Formula  Symmetry  System  Theory  Result
tetragonal Co₄Pd₄Pt₅  No. 87  -  PBEsol  density of states within about 0.4 eV of the Fermi level 1.158 states/eV per atom; spin polarisation near the Fermi level -45.51 %; largest spin moment on one atom 1.969 μB
cubic BaNiSi  No. 198  keeping the BaPdSi lattice  r2SCAN  density of states within about 0.4 eV of the Fermi level 0.399 states/eV per atom